Task: estimate the DFT-LDA result for Cu$_{3}$In$_{2}$GaO$_{6}$ (C2/m, monoclinic).
Answer: calculated VBM–CBM gap 0.37 eV

Q: What does DD-r2SCANH+SOC give for Sr$_{3}$Ca$_{3}$SiS$_{8}$ (R$\bar{3}$m, rhombohedral)?
A: The calculated VBM–CBM gap is 2.80 eV.

Task: estimate the DFT-LDA result for TiIrRhIn (I-4m2) (-1% biaxial strain in the (001) plane).
Answer: calculated VBM–CBM gap 0.00 eV

Task: estimate the DD-r2SCANH result for CdIn$_{2}$HfO$_{6}$ (R3, rhombohedral) (at the lattice parameters of CdIn$_{2}$GeO$_{6}$).
Answer: calculated VBM–CBM gap 4.84 eV

Q: What does B3PW91 give for beryllium monosulfide (P4$_{2}$/mnm, tetragonal) ((001) in-plane biaxial strain of +4.5%)?
A: The calculated VBM–CBM gap is 4.83 eV.
Measurements on unstrained BeS (F-43m) find a band gap of 5.5 eV.

Task: estimate the hybrid DFT (HSE06) result for TiTa$_{2}$Si$_{2}$ (P4/mbm, tetragonal).
Answer: calculated VBM–CBM gap 0.00 eV

Task: estimate the HISS result for Be$_{2}$Zn$_{3}$CdTe$_{6}$ (P1, triclinic).
Answer: calculated VBM–CBM gap 3.05 eV

Q: What does DFT-LDA give for ordered Sn$_{0.25}$Si$_{0.75}$ (P$\bar{3}$m1, trigonal) (at the lattice parameters of GeSi$_{3}$)?
A: The calculated VBM–CBM gap is 0.00 eV.

Task: estimate the SCAN result for In4AlN5 (R3m).
Answer: calculated VBM–CBM gap 0.25 eV

Q: What does r2SCAN-L give for NiTe (R-3m) (-2% uniaxial strain along [1-100])?
A: The calculated VBM–CBM gap is 0.00 eV.

Task: estimate the N12 result for TaTi3C2 (Pm) (on the lattice of HfTi3C2).
Answer: calculated VBM–CBM gap 0.00 eV

Q: What does hybrid DFT (HSE06) give for 2H-YCuO2 (P63/mmc) (-1.6% uniaxial strain along [0001])?
A: The calculated VBM–CBM gap is 3.90 eV.
Measurements on unstrained YCuO2 (phase not stated) find an optical gap of 3.5 eV.

Task: estimate the hybrid DFT (HSE06) result for Cs$_{2}$SrCdBi$_{2}$ (P$\bar{4}$m2, tetragonal) (at the lattice parameters of Cs$_{2}$SrMgBi$_{2}$).
Answer: calculated VBM–CBM gap 0.65 eV

Q: What does hybrid DFT (HSE06) give for CoPd3 (P4/mmm) (-2% biaxial strain in the (001) plane)?
A: The calculated VBM–CBM gap is 0.00 eV.

Task: estimate the hybrid DFT (HSE06) result for Ca$_{3}$AlO (Pm$\bar{3}$m, cubic) (uniaxially strained by +1% along [110], zero transverse strain).
Answer: calculated VBM–CBM gap 0.00 eV

Q: What does TM give for FeSi (Pm-3m) (+1% biaxial strain in the (110) plane)?
A: The calculated VBM–CBM gap is 0.00 eV.
As measured, unstrained FeSi (B20, P213) has a band gap of 0.06 eV (approximate value).